{"compound": "B1 N1", "space_group": "F-43m, #216", "system": "Cu_i, charge +1", "method": "HSE06 hybrid DFT", "remark": "from a small supercell, whose images affect the defect strongly", "distance from Cu to N (the 3 nearest N) [Å]": 1.76, "stretching force constant between Cu and N (the 3 nearest N) [eV/Å²]": 25.1, "distance from Cu to B (the 3 nearest B) [Å]": 1.81, "stretching force constant between Cu and B (the 3 nearest B) [eV/Å²]": 14.1}